According to rev-vdW-DF2//r2SCAN+rVV10, the reaction Br(g) → Br(surface) on Br-adsorbed Ir(100) (θ = 13.6 Br/nm², initially adsorbate-free surface) (surface unit cell of 1.18 nm²) (remark: r2SCAN+rVV10 missed its lab check; a rebuilt layer, which a real surface needn't reach) has an average reaction energy from zero to this coverage of -2.40 eV.
At the r2SCAN+rVV10 level, the reaction F(g) → F(surface) on bare HfN(100) following fluorine adsorption, 9.8 × 10¹⁴ cm⁻² F added (surface unit cell of 0.81 nm²) (remark: not checked against measurements; a rebuilt layer, which a real surface needn't reach; r2SCAN+rVV10's magnetism here may be an artefact) shows an average reaction energy from zero to this coverage of -6.15 eV.
According to RPBE//r2SCAN+rVV10, the reaction O(surface) + H2S(g) → S(surface) + H2O(g) on Al2O3 (amorphous, initially bare) after O → S substitution at 14.4 nm⁻² (surface unit cell of 1.11 nm²) (remark: not checked against measurements; a rebuilt layer, which a real surface needn't reach; one patch of a glass that a learned potential made; the slab may be too thin) has an average reaction energy from zero to this coverage of 0.72 eV and a mean reaction energy between 9.9 nm⁻² and this coverage of 1.03 eV.
According to r2SCAN+rVV10, the reaction H(g) → H(surface) on 4H-SiC(000-1), with one H on each top C atom, after adsorbing 6.1 H per nm² (0.98 nm² cell) (remark: this method missed its lab check on metals; a rebuilt layer, which a real surface needn't reach; on the hexagonally stacked one of this polytype's two terraces) has an average reaction energy from zero to this coverage of -2.26 eV.
At the HSE06//r2SCAN+rVV10 level, the reaction O(surface) + 2 HBr(g) → 2 Br(surface) + H2O(g) on initially bare hexagonal La2O3(0001), after replacing 0.8 O per nm² by 2 Br each (1.20 nm² cell) (remark: not checked against measurements) shows an average reaction energy from zero to this coverage of -2.67 eV.
According to RPBE//r2SCAN+rVV10, the reaction HCl(g) → Cl(surface) + 1/2 H2(g) on initially bare Rh(111), after adsorbing 5.4 Cl per nm² (0.75 nm² cell) (remark: r2SCAN+rVV10 missed its lab check; r2SCAN+rVV10's magnetism here may be an artefact) has an average reaction energy from zero to this coverage of -0.65 eV.
According to rev-vdW-DF2//r2SCAN+rVV10, the reaction H(surface) + 1/2 Cl2(g) → Cl(surface) + 1/2 H2(g) on H-capped Ge(100)-(2×1) dimer surface, one H per dimer atom, after Cl substitution of 0.8 H per square nanometre (surface unit cell of 1.28 nm²) (remark: r2SCAN+rVV10 missed its lab check on metals) has an average reaction energy from zero to this coverage of -1.57 eV.
According to RPBE//r2SCAN+rVV10, the reaction O(g) → O(surface) on O-adsorbed Ta(110) (θ = 26.1 O/nm², initially adsorbate-free surface) (surface unit cell of 0.92 nm²) (remark: r2SCAN+rVV10 missed its lab check; a rebuilt layer, which a real surface needn't reach) has an average reaction energy from zero to this coverage of -6.80 eV.